Simulation summary

trigonal RbMgCrBr6 (space group P312), (11-20) face, thickness t = 6.6 Å by r2SCAN+rVV10 -> magnetic moment 0.33 μB per atom
CoPtCu3 (space group Cm) by r²SCAN -> longitudinal speed of sound in a polycrystal 4.870 km/s, transverse speed of sound in a polycrystal 2.431 km/s, elastic Debye temperature 350.4 K
monoclinic SnGeSi4C4 (space group Cm) by r²SCAN -> volume 13.1 Å³ per atom
tetragonal Sc2Rh5CuB2 (space group P4/mbm), C replacing B, 1 of 8 replaced by HSEsol -> density of states within about 0.4 eV of the Fermi level 0.318 states/eV per atom
In2TeSe (space group R-3m) by r²SCAN -> density of states within about 0.2 eV of the Fermi level 0.483 states/eV per atom, mean Fermi velocity 7.828 10⁵ m/s
monoclinic HfSn2PtSe8 (space group Cm), nanosheet, number of layers: 1 by HLE17 -> ionization energy 7.21 eV
rhombohedral Cs2K2HgSb2 (space group R-3m), (11-20) face, thickness t = 6.1 Å by DFT-LDA -> ionization energy 2.02 eV
tetragonal HfIr8 (space group I4/mmm), (1 1 0) face, thickness t = 11.6 Å by HSE -> computed band gap 0.00 eV
trigonal MgTlO6I (space group P312), (11-20) face, thickness t = 7.8 Å by SevenNet-0 (machine-learned potential) -> surface energy 0.94 J/m²
hexagonal HfN (space group P6_3/mmc) by GGA-PBEsol -> density of states within about 0.2 eV of the Fermi level 0.257 states/eV per atom
Ta5Mo4Co, thin (110)-oriented layer, about 9 Å thick, with nickel in place of the outermost cobalt by r²SCAN -> computed band gap 0.00 eV
4H(b)-TaSe2, Ni replacing Ta (site 2 of 2), 1 of 12 replaced by TM -> density of states within about 0.4 eV of the Fermi level 0.615 states/eV per atom, spin polarisation near the Fermi level -0.38 %, largest spin moment on one atom 0.066 μB